{"compound": "AlN(101̄0) with Al-NH₂ and N-H surface groups, one on each top Al and N atom", "system": "reaction N-H* + N-AlMe2* → (N)2AlMe* + CH4 (later ligand exchange; following N-H* + AlMe3 → N-AlMe2* + CH4; the grafted Al is bonded to one N and one NH2 of the surface), cell cross-section 0.93 nm² parallel to the surface", "method": "RPBE//r2SCAN+rVV10", "remark": "r2SCAN+rVV10 missed its lab check on barriers; a higher saddle may lie on the way; a lower path may exist", "ΔE‡ [eV]": 1.51, "Ea,rev (from adsorbed products) [eV]": 1.42}
{"compound": "the (01-12) twin boundary in corundum Al2O3", "method": "HSE", "remark": "from thin grains and few k-points, so it can be tenths of an eV off", "calculated energy gap [eV]": 7.86, "highest occupied level relative to the bulk valence band maximum [eV]": 0.04, "lowest unoccupied level with respect to the bulk conduction band bottom [eV]": -0.26}
{"compound": "CN* on O-precovered Mo(110), 10.7 O nm⁻²", "system": "1.12 nm² of surface per periodic cell", "method": "RPBE//rev-vdW-DF2", "remark": "the same calculation in rev-vdW-DF2 missed its lab check on clean surfaces; the layer has a lower arrangement that the search missed", "energy of formation from CH₄(g), NH₃(g) and H₂(g) [eV]": 1.97, "coverage-induced change in adsorption energy from the clean surface (positive if weaker) [eV]": 0.85}
{"compound": "lone Ir adatom on an Co-doped Ir(111) surface (1/4 of top-layer sites substituted)", "method": "GGA-PBEsol", "remark": "not checked against measurements; the added element's arrangement is assumed", "lowest hopping diffusion barrier [eV]": 0.506}
{"compound": "(0001) face of beta-Si₃N₄ covered with 6.0 OH and 6.0 NH per nm²", "system": "ordered monolayer of the silanetriol C12H12O3Si (O-H* + R-Si(OH)3 → O-Si(OH)2R* + H2O, R = biphenyl-4-yl), 1-molecule cell, 2 molecules/nm²", "method": "rev-vdW-DF2", "remark": "the silanes aren't cross-linked", "number of adsorbate–surface bonds averaged over the molecules [per molecule]": 1, "adsorbate–surface Si–O bond length [Å]": 1.64}
{"compound": "gas-phase reaction Hf(SiH3)Cl3 → Hf(SiH3)Cl2 + Cl", "method": "ωB97M(2)//PBE0-D3(BJ)", "remark": "not checked against measurements", "bond-breaking enthalpy at 298 K [kJ mol⁻¹]": 526.9}
{"compound": "gas-phase reaction SiH3(NsBu2) + HF → SiH3F + HNsBu2", "method": "transition-state theory on PBE0-D3(BJ)", "remark": "not checked against measurements; the barrier from the reactants' complex may be much higher", "base-10 logarithm of the per-molecule reaction rate in s⁻¹ at 200 °C and p(co-reactant) = 100 Pa": 1.0, "base-10 logarithm of the per-molecule reaction rate in s⁻¹ at 300 °C and p(co-reactant) = 100 Pa": 1.1, "base-10 logarithm of the per-molecule reaction rate in s⁻¹ at 400 °C and p(co-reactant) = 100 Pa": 1.2}
{"compound": "a-InGaZnO₄ cooled at a rate of 270 × 10¹² K/s", "system": "O atom (bonded to 1 In and 2 Ga; 1.73 Å from the defect) at interstitial H (charge +1; as a hydroxyl; nearest metals Ga at 2.4 Å, Zn at 2.6 Å, Ga at 2.6 Å, In at 2.7 Å and In at 2.7 Å)", "method": "HSE06 on r2SCAN geometries", "remark": "such values missed their lab check; a learned potential made the glass", "C_Q(¹⁷O) [MHz]": 4.10}
{"compound": "bare Cu(111) surface versus a methylated amorphous SiO₂ surface used to model SiOCH, with 2.8 Si-CH₃ and 1.4 OH per nm²", "system": "initial uptake of bis(ethylcyclopentadienyl)ruthenium after the inhibitor butanethiol (100 Pa; a full layer wherever it stays), precursor pressure at the surface 10 Pa", "method": "transition-state theory on rev-vdW-DF2//r2SCAN+rVV10 (no better than guessing on published processes)", "remark": "this method missed its lab check on sticking probabilities; first steps on ideal surfaces, not a film's selectivity; one patch of a glass that a learned potential made; the limits are for a further step that takes 1 s or no time; the slab may have a lower form; this approach missed its lab check on selectivity; uptake on Cu(111) is rough; uptake on SiOCH may be too high", "minimum log10 ratio of the uptake rate on Cu(111) to that on SiOCH at 150 °C": -19.6, "upper limit of log10(R_Cu(111)/R_SiOCH) for uptake at 150 °C": -16.7}
{"compound": "fluorine-passivated β-Ga₂O₃(010) with 11.6 fluorine atoms per nm²", "system": "ligand transfer F* + TiCl4 → Cl* + TiFCl3, which hands Cl to a top Ga atom (originally bonded to 3 F and 2 O), simulation cell with a 1.37 nm² cross-section parallel to the surface", "method": "r2SCAN+rVV10", "remark": "not checked against measurements; the surface is metastable, as it has a lower form", "ΔE_ads before reaction (negative if bound) [eV]": -1.50, "ΔE (separated reactants → separated products) [eV]": -0.60, "energy of reaction from the isolated reactants to the adsorbed products, without desorption [eV]": -1.92, "product desorption energy [eV]": 1.33}
{"compound": "chlorinated monoclinic HfO₂(1̄11) bearing 2.3 terminal Cl nm⁻² and 6.9 bridging Cl nm⁻²", "system": "etch step *HfCl3 + HCl(g) → *HfCl3-Cl + H (on 1 O) (HCl splitting its H-Cl bond), simulation cell with a 1.31 nm² cross-section parallel to the surface", "method": "HSE06-D3(BJ)//r2SCAN+rVV10", "remark": "not checked against measurements; includes the strain of a crowded layer", "intrinsic barrier from the adsorbed state [eV]": 1.48, "relative energy of the transition state, with the separated reactants as zero [eV]": 1.15, "activation barrier in the reverse direction [eV]": 0.30, "overall activation energy, taken as the largest climb from any state to a later one [eV]": 1.48}
{"compound": "HfF4(100)", "system": "reaction HfBr2* + 2 F* → Hf vacancy + HfF2Br2(g) at a top Hf atom (originally bonded to 6 F), 1.52 nm² cell", "method": "RPBE//r2SCAN+rVV10", "remark": "not checked against measurements; a state may be metastable", "E_des(etch product) [eV]": 0.09}
{"compound": "interstitial hydrogen in amorphous indium gallium oxide (In:Ga = 1:2)", "system": "mean of O bonded to 2 In and 1 Ga", "method": "r²SCAN", "remark": "a learned potential made the glass; not checked against measurements", "E − ⟨E⟩ over O sites at q = +1 [eV]": -0.18}
{"compound": "[Cu(C₅H₇O₂)(H₂O)] in water", "system": "distorted T-shaped, singlet, ligand bound by 2 carbonyl O; ligand, in any protonation state: acetylacetonate", "method": "ωB97M-V/SMD//B3LYP-D4 with no outer waters", "lowest Wiberg bond order from Cu to the ligand's carbonyl O": 0.10, "highest Wiberg bond order from Cu to the ligand's carbonyl O": 0.20, "WBI for the Cu–O_water bond": 0.16}
{"compound": "reaction SiOCl(OH)⁺(g) → SiCl(OH)⁺(g) + O(g)", "method": "ωB97M-V//ωB97X-D3(BJ)", "remark": "not checked against measurements", "dissociation energy (T = 0 K) [eV]": 4.38}
{"compound": "clean (110) surface of tungsten", "system": "reaction Ru(tmm)(CO)3 → Ru(tmm)(CO)3* (between the inhibitors; Ru(tmm)(CO)3 = tricarbonyl(trimethylenemethane)ruthenium) at a full inhibitor layer of ethanol (bound by EtOH → C2H5O* + ½ H2; 6.7 per nm²), less one molecule per cell,, in-plane cell area 1.48 nm², pressure of the gas 10 Pa", "method": "transition-state theory on optB88-vdW//r2SCAN+rVV10", "remark": "not checked against measurements; a structure isn't fully relaxed; from a constrained structure, not a true saddle; the inhibitors move aside, over an unknown barrier; the reference layer relaxed to a lower form; the top may be a constrained point on the way into the layer; with estimated vibrations", "log10(k/s⁻¹) from the adsorbed state at 250 °C": -1.9}
{"compound": "the reaction CHCCHC* → 2 CHC* on Ru(10-11)", "method": "harmonic transition-state theory on r2SCAN+rVV10//rev-vdW-DF2", "remark": "the same calculation in rev-vdW-DF2 missed its lab check on barriers", "log10 kf(200 °C) in s⁻¹": 4.5, "log10 kf(300 °C) in s⁻¹": 6.1, "log10 kf(400 °C) in s⁻¹": 7.3, "log10 kb (s⁻¹ per site, unit coverages) at 300 °C": 1.4}
{"compound": "monoclinic boron carbide", "space_group": "Cm", "system": "P_C center, 2a site, CN = 6 (B), d_avg = 1.74 Å", "method": "r²SCAN", "nearest-neighbour P–B distance, charge state +1 [Å]": 1.81, "distance of the P atom from the lattice site, charge +1 [Å]": 0.11, "nearest-neighbour P–B distance, charge state -1 [Å]": 1.79, "distance of the P atom from the lattice site, charge -1 [Å]": 0.51}
{"compound": "hydrogen interstitial close to the amorphous Al₂O₃/amorphous InGaZn₄O₇ interface", "system": "depth of 0.8 Å in amorphous Al₂O₃ from interface 1, 1 O neighbor(s) in charge state +1, 1 Ga neighbor(s) in charge state -1, EF = E_VBM of a-InGaZn₄O₇, referenced to molecular H₂", "method": "r²SCAN", "remark": "one site in one model; not checked against measurements", "defect formation energy E_f for q = +1 [eV]": -1.73}
{"compound": "zinc-blende aluminum arsenide", "space_group": "F4̄3m", "system": "Sb_As center, zero net charge", "method": "HSE", "separation between the antimony atom and each of its 4 nearest aluminum atoms [Å]": 2.59, "stretching force constant between antimony and each of its 4 nearest aluminum atoms [eV/Å²]": 6.6}
{"compound": "single substitutional B impurity in the surface plane of Ta(110)", "system": "boron relaxes away from the ideal site", "method": "rev-vdW-DF2", "remark": "this method missed its lab check on pure metals", "substitution energy of B for Ta (B referenced to gas-phase BH₃ minus 3/2 H₂, Ta to solid Ta) [eV]": -0.46, "energy of the impurity at this site relative to the same kind of site 4.6 Å deep (negative means more stable here) [eV]": -1.08}
{"compound": "hydrogen interstitial close to the amorphous SiO₂/amorphous InGaZnO₄ interface", "system": "6.0 Å deep in the amorphous SiO₂ measured from interface #2, number of bonds: 1 to O for charge +1 e, 1 to Si for charge -1 e", "method": "HSE", "remark": "one site in one model; its depth differs with its charge", "net spin moment, q = -1 [μ_B]": 0.00, "shortest interatomic distance from the H atom to a bonded neighbour, Si, charge state -1 [Å]": 1.483, "q_IAO(H), charge state -1 [e]": -0.23}
{"compound": "a free-standing (101) film of 3 cation layers cut from rutile (P42/mnm) GeO2", "system": "bare", "method": "one-shot HSE06 on r2SCAN+rVV10 orbitals and geometries", "remark": "not checked against measurements; it may have no barrier to the lower form; only metastable; the k-mesh can miss a band edge", "ionisation energy I (mean of top and bottom faces) [eV]": 8.57, "mean electron affinity of the two faces [eV]": 4.96, "calculated bandgap (counting any surface states) [eV]": 3.61}
{"compound": "an O vacancy in amorphous In-Ga-Zn oxide (In:Ga:Zn = 2:1:3)", "system": "162-atom sample no. 1, Fermi level at the conduction band minimum, against ½O2", "method": "HSE06 (relaxed in HSE06)", "remark": "a learned potential made the glass; not checked against measurements", "minimum formation energy among the sites for charge +2 [eV]": 1.00, "minimum formation energy among the sites for charge 0 [eV]": 2.26}